Computed values

## Ni6FeMn (Cmmm, no. 65), -1.5% isotropic strain within the (001) plane
PBEsol results
longest distance from Mn to its first shell of neighbours: 2.492 Å
strain normal to the (001) plane: 1.660 %

## AlMn2O4 (Imma, no. 74)
PBE results
longest distance from Mn to its first shell of neighbours: 2.162 Å

## Ni8CoFe2Mn (C2/m, no. 12), uniaxial [100] strain of -1%
PBE results
longest distance from Mn to its first shell of neighbours: 2.528 Å
mean transverse strain: 0.275 %

## Mn4Se3Te (Pmm2, no. 25), uniaxial [100] strain of -3.6%
PBE results
longest distance from Mn to its first shell of neighbours: 3.266 Å
mean transverse strain: 1.052 %

## VMnO4 (Cmcm, no. 63), uniaxial [100] strain of +3%
LDA results
longest distance from Mn to its first shell of neighbours: 1.914 Å
mean transverse strain: -1.307 %

## MnMgOS (Cm, no. 8), uniaxial [100] strain of +2.4%
PBE results
longest distance from Mn to its first shell of neighbours: 2.419 Å
mean transverse strain: -0.549 %

## VMnBa2O6 (Pmm2, no. 25), +1.5% isotropic strain within the (001) plane
PBEsol results
longest distance from Mn to its first shell of neighbours: 2.066 Å
strain normal to the (001) plane: -1.250 %

## Fe3Mn2 (Fmmm, no. 69), uniaxial [010] strain of +1.2%
PBEsol results
longest distance from Mn to its first shell of neighbours: 2.421 Å
mean transverse strain: -0.342 %

## Ni4Co2FeMn (C2/m, no. 12), uniaxial [001] strain of -2.4%
PBEsol results
longest distance from Mn to its first shell of neighbours: 2.471 Å
mean transverse strain: 0.674 %

## CoMnB4 (Pmm2, no. 25), +1.2% isotropic strain within the (001) plane
PBEsol results
longest distance from Mn to its first shell of neighbours: 2.113 Å
strain normal to the (001) plane: -0.360 %